Simulation summary

Crystal  Symmetry  System  Method  Electronic density of states near the Fermi level (within about 0.4 eV) [states/eV per atom]
ZnAl6  R-3m  neutral Al vacancy defect (site 2 of 3), calculated in a cell of 28 atoms  DFT-LDA  0.404